{"formula": "IrPtNi₂Ge₂", "sg": "P4mm", "xc": "r²SCAN", "c-axis resistivity–mean free path product [10⁻¹⁶ Ω m²]": 15.35}